Simulation summary

Ruddlesden–Popper TiLaKO4 was studied in r2SCAN+rVV10, where its enthalpy of formation equals -3.33 eV per atom. Sn3Si4Ge7 (R3m) was studied in PBEsol (remark: doubtful: it includes the strain energy of another functional's geometry), where its enthalpy of formation equals 0.09 eV per atom. Within SevenNet-0 (machine-learned potential), GaInO3 (Cm) is found to have an enthalpy of formation of -1.66 eV per atom. Hf3SrBa2O9 (Cmmm) was studied in LDA (remark: doubtful: it includes the strain energy of another functional's geometry), where its enthalpy of formation equals -3.70 eV per atom. Within PBE+D3(BJ), Janus PtSSe (P3m1) is found to have an enthalpy of formation of -0.41 eV per atom. Within SevenNet-l3i5 (machine-learned potential), In2YN3 (Immm) is found to have an enthalpy of formation of -0.41 eV per atom. Within LDA, Sn4TiS10 (C2/m) (remark: doubtful: it includes the strain energy of another functional's geometry) is found to have an enthalpy of formation of -0.67 eV per atom. Within LDA, GaScN2 (Pmmn) (remark: doubtful: it includes the strain energy of another functional's geometry) is found to have an enthalpy of formation of -1.33 eV per atom.